Crystal; Symmetry; Case; Functional; Remark; Result
CoFeMn2; I-4m2, No. 119; -; SevenNet-0 (machine-learned potential); -; lowest optical phonon at the zone centre (negative if imaginary) 123.2 cm⁻¹
Sc8C3N; R-3m; neutral H interstitial, 48-atom cell; GAM; -; density of states within about 0.4 eV of the Fermi level 0.603 states/eV per atom
As2CaCu2; P-3m1, No. 164; (11-20) surface, slab thickness = 8.0 Å; LDA; -; theoretical band gap 0.0 eV
As6In8PSb; Fmm2, No. 42; neutral P-on-In antisite (P_{In}) (next to 4 As), 32-atom supercell, elemental reference states; PBEsol; -; formation energy 2.0 eV
CoNiCu3; Imm2; -; PBEsol; -; volume 11 Å³ per atom
SSeW; Pnnm, No. 58; -; mTASK; -; hole mass (harmonic mean over directions) 0.722 m_e
BaO3Zr; I4/mcm, No. 140; Mg-for-Zr substitution (Mg_{Zr}), on 1 of 8 sublattice sites; LDA; doubtful: it includes the strain energy of another functional's geometry; substitution energy 7.5 eV
Ta3Pd; Pm-3n; -; MACE-MPA-0 (machine-learned potential); -; "Poisson's ratio (Hill average) 0.347; longitudinal speed of sound in a polycrystal 4.425 km/s; transverse speed of sound in a polycrystal 2.141 km/s; elastic Debye temperature 278.4 K"
Mg5CuZn4; P4/mmm; neutral Zn vacancy (8-fold site), 40-atom cell; rev-vdW-DF2; -; density of states within about 0.4 eV of the Fermi level 0.294 states/eV per atom
Ag8LaTe6; R-3, No. 148; (10-11) surface, slab thickness = 12.6 Å; HISS; -; density of states within about 0.2 eV of the Fermi level 0.285 states/eV per atom
FeTi3; Pm-3n, No. 223; -; LDA; -; density of states within about 0.4 eV of the Fermi level 1.671 states/eV per atom
CsLi3Nb4S12; Im-3, No. 204; -; MACE-MPA-0 (machine-learned potential); -; volume 21 Å³ per atom